First-principles data

Compound; Case; Method; Remark; Result
the reaction CHCHCHCHC* → CHCCHCHC* + H* on Al-terminated θ-CuAl2(001); -; rev-vdW-DF2; -; "d(C–H) at the transition state for the bond being cleaved 1.57 Å; absolute value of the transition-state imaginary frequency, frozen slab 744 cm-1; Q_ads^TS (Bader, net) -3.85 e; zero-point energy correction to the forward activation energy -0.15 eV"
reaction CH* → C* + H* on Si-terminated IrSi(011) (axes b < a < c); -; rev-vdW-DF2; the surface itself rearranges; "d(C–H) at the transition state for the bond being cleaved 1.74 Å; absolute value of the transition-state imaginary frequency, frozen slab 824 cm-1; Q_ads^TS (Bader, net) -0.93 e; zero-point energy correction to the forward activation energy -0.13 eV"
the reaction CH3CHC* → CH2CHC* + H* on Al/Sc-terminated Al3Sc(111); -; rev-vdW-DF2; -; "d(C–H) at the transition state for the bond being cleaved 1.62 Å; absolute value of the transition-state imaginary frequency, frozen slab 872 cm-1; Q_ads^TS (Bader, net) -2.22 e; zero-point energy correction to the forward activation energy -0.15 eV"
surface reaction CH4_ads → CH3_ads + H_ads on single-crystal Mo(321); -; rev-vdW-DF2; -; "d(C–H) at the transition state for the bond being cleaved 1.43 Å; absolute value of the transition-state imaginary frequency, frozen slab 1015 cm-1; Q_ads^TS (Bader, net) -0.33 e; zero-point energy correction to the forward activation energy -0.14 eV"
CHCHCHCO* + O* → CCHCHCO* + OH* on Rh(111); -; rev-vdW-DF2; -; "d(C–H) at the transition state for the bond being cleaved 1.42 Å; r(H···O) of the newly forming bond in the transition structure 1.30 Å; absolute value of the transition-state imaginary frequency, frozen slab 1707 cm-1; Q_ads^TS (Bader, net) -1.25 e; zero-point energy correction to the forward activation energy -0.14 eV"
acac* + O* → CH3C(O)CC(CH3)O* + OH* on the Ir(111) surface; acac: acetylacetonate; rev-vdW-DF2; -; "d(C–H) at the transition state for the bond being cleaved 1.28 Å; r(H···O) of the newly forming bond in the transition structure 1.40 Å; absolute value of the transition-state imaginary frequency, frozen slab 821 cm-1; Q_ads^TS (Bader, net) -1.03 e; zero-point energy correction to the forward activation energy -0.11 eV"
bond-scission step acac(ad) → CH3C(O)CHC(CH2)O(ad) + H(ad) on the Co(0001) facet; acac: acetylacetonate; rev-vdW-DF2; -; "d(C–H) at the transition state for the bond being cleaved 1.54 Å; absolute value of the transition-state imaginary frequency, frozen slab 992 cm-1; Q_ads^TS (Bader, net) -1.22 e; zero-point energy correction to the forward activation energy -0.16 eV"
the reaction cyclo[C(CHC)CHCHCHCHCH]* → cyclo[C(CHC)CHCCHCHCH]* + H* on Ru(0001); -; rev-vdW-DF2; -; "d(C–H) at the transition state for the bond being cleaved 1.67 Å; absolute value of the transition-state imaginary frequency, frozen slab 867 cm-1; Q_ads^TS (Bader, net) -1.05 e; zero-point energy correction to the forward activation energy -0.19 eV"
the reaction Ni(CH2CHCH2)(Cp)* + O* → Ni(CH2CHCH)(Cp)* + OH* on Ni(111); -; rev-vdW-DF2; -; "d(C–H) at the transition state for the bond being cleaved 1.50 Å; r(H···O) of the newly forming bond in the transition structure 1.36 Å; absolute value of the transition-state imaginary frequency, frozen slab 1482 cm-1; Q_ads^TS (Bader, net) -0.78 e; zero-point energy correction to the forward activation energy -0.14 eV"
CH3CH* → CH2CH* + H* on the Si-terminated (10-11) surface of hexagonal MoSi2; -; rev-vdW-DF2; -; "d(C–H) at the transition state for the bond being cleaved 1.59 Å; absolute value of the transition-state imaginary frequency, frozen slab 494 cm-1; Q_ads^TS (Bader, net) -1.11 e; zero-point energy correction to the forward activation energy -0.14 eV"
CH4* → CH3* + H* on the Si-terminated C54-TiSi2(111) surface; -; rev-vdW-DF2; -; "d(C–H) at the transition state for the bond being cleaved 1.81 Å; absolute value of the transition-state imaginary frequency, frozen slab 276 cm-1; Q_ads^TS (Bader, net) -0.74 e; zero-point energy correction to the forward activation energy -0.11 eV"
elementary step Rh(CH2CHCH2)(CO)2* → Rh(CH2CHCH)(CO)2* + H* on the Si-terminated (011) surface of MnP-type RhSi (axes b < a < c); -; rev-vdW-DF2; a lower path, on which other bonds change too, may exist; "d(C–H) at the transition state for the bond being cleaved 1.58 Å; absolute value of the transition-state imaginary frequency, frozen slab 952 cm-1; Q_ads^TS (Bader, net) -0.97 e; zero-point energy correction to the forward activation energy -0.22 eV"
reaction W(Cp)* → W(cyclo[CCHCHCHCH])* + H* on W(110); -; rev-vdW-DF2; -; "d(C–H) at the transition state for the bond being cleaved 1.55 Å; absolute value of the transition-state imaginary frequency, frozen slab 1014 cm-1; Q_ads^TS (Bader, net) -0.37 e; zero-point energy correction to the forward activation energy -0.19 eV"
CH3CH(CH3)NCHCHNC(CH2)CH3(ads) → CH3CH(CH3)NCHCHNC(CH)CH3(ads) + H(ads) on CoAl(110) with mixed Al/Co termination; -; rev-vdW-DF2; the program warned about an electronic state; "d(C–H) at the transition state for the bond being cleaved 1.67 Å; absolute value of the transition-state imaginary frequency, frozen slab 716 cm-1; Q_ads^TS (Bader, net) -1.95 e; zero-point energy correction to the forward activation energy -0.12 eV"
CH3CH2CH2CH2_ads → CH3CH2CH2CH_ads + H_ads on silicon-terminated Mo3Si(110); -; rev-vdW-DF2; -; "d(C–H) at the transition state for the bond being cleaved 1.79 Å; absolute value of the transition-state imaginary frequency, frozen slab 817 cm-1; Q_ads^TS (Bader, net) -0.96 e; zero-point energy correction to the forward activation energy -0.14 eV"
reaction Rh(acac)* → Rh(CH3C(O)CC(CH3)O)* + H* on Al/Rh-terminated RhAl(110); acac: acetylacetonate; rev-vdW-DF2; -; "d(C–H) at the transition state for the bond being cleaved 1.61 Å; absolute value of the transition-state imaginary frequency, frozen slab 824 cm-1; Q_ads^TS (Bader, net) -1.91 e; zero-point energy correction to the forward activation energy -0.17 eV"
the reaction Ta(CH3CH(CH2)CH3)(CH3)3Cl* → Ta(CH3C(CH2)CH3)(CH3)3Cl* + H* on Al-terminated Al3Ta(110); -; rev-vdW-DF2; further bonds break past the saddle; "d(C–H) at the transition state for the bond being cleaved 1.56 Å; absolute value of the transition-state imaginary frequency, frozen slab 687 cm-1; Q_ads^TS (Bader, net) -1.52 e; zero-point energy correction to the forward activation energy -0.14 eV"
reaction Ni(Me-amd)2* → Ni(CH3NC(CH3)NCH2)(Me-amd)* + H* on Ni-terminated δ-Ni2Si(100) (axes b < a < c); Me-amd: N,N'-dimethylacetamidinate; rev-vdW-DF2; -; "d(C–H) at the transition state for the bond being cleaved 1.74 Å; absolute value of the transition-state imaginary frequency, frozen slab 701 cm-1; Q_ads^TS (Bader, net) -0.70 e; zero-point energy correction to the forward activation energy -0.14 eV"
splitting of adsorbed CH3CCH2 into adsorbed CH2CCH2 and one hydrogen adatom on the nitrogen-terminated (10-11) plane of epsilon-phase TaN; -; rev-vdW-DF2; -; "d(C–H) at the transition state for the bond being cleaved 1.61 Å; absolute value of the transition-state imaginary frequency, frozen slab 941 cm-1; Q_ads^TS (Bader, net) -1.38 e; zero-point energy correction to the forward activation energy -0.13 eV"
CH3NH(ads) → CH2NH(ads) + H(ads) on Ti5Si3(0001) with mixed Si/Ti termination; -; rev-vdW-DF2; the program warned about an electronic state; "d(C–H) at the transition state for the bond being cleaved 1.66 Å; absolute value of the transition-state imaginary frequency, frozen slab 844 cm-1; Q_ads^TS (Bader, net) -1.07 e; zero-point energy correction to the forward activation energy -0.15 eV"
reaction Ni(tmeda)Cl2* → Ni(CH3N(CH2)CH2CH2N(CH3)CH3)Cl2* + H* on Al/Ni-terminated NiAl(110); tmeda: tetramethylethylenediamine; rev-vdW-DF2; the barrier may be too low, as DFT didn't follow the whole path; "d(C–H) at the transition state for the bond being cleaved 1.60 Å; absolute value of the transition-state imaginary frequency, frozen slab 1030 cm-1; Q_ads^TS (Bader, net) -0.95 e; zero-point energy correction to the forward activation energy -0.19 eV"
H loss from cyclo[CCHCHCHCH]* to the surface, giving cyclo[CCCHCHCH]* + H*, on Co/Si-terminated CoSi(100); -; rev-vdW-DF2; -; "d(C–H) at the transition state for the bond being cleaved 1.80 Å; absolute value of the transition-state imaginary frequency, frozen slab 542 cm-1; Q_ads^TS (Bader, net) -1.73 e; zero-point energy correction to the forward activation energy -0.20 eV"
reaction CH3O* → HCHO* + H* on Si-terminated ZrSi2(021) (axes c < a < b); -; rev-vdW-DF2; -; "d(C–H) at the transition state for the bond being cleaved 1.76 Å; absolute value of the transition-state imaginary frequency, frozen slab 513 cm-1; Q_ads^TS (Bader, net) -1.41 e; zero-point energy correction to the forward activation energy -0.20 eV"
the reaction CH3NC* → CH2NC* + H* on Sc/Si-terminated ScSi(010) (axes c < a < b); -; rev-vdW-DF2; -; "d(C–H) at the transition state for the bond being cleaved 2.09 Å; absolute value of the transition-state imaginary frequency, frozen slab 493 cm-1; Q_ads^TS (Bader, net) -2.38 e; zero-point energy correction to the forward activation energy -0.18 eV"